| Compound | Space group | System | Method | Remark | sum of Hf atomic spin populations [electrons] | sum of O atomic spin populations [electrons] | sum of S atomic spin populations [electrons] |
|---|---|---|---|---|---|---|---|
| monoclinic HfO2 | P21/c | S–vacancy complex (S_O–Vac_Hf), charge -1, spin 1/2, on the O site with 3 Hf at a mean 2.08 Å, about C1 symmetry | r2SCAN on HSE06 geometries | this charge is never the stable one | 0.02 | 0.38 | 0.60 |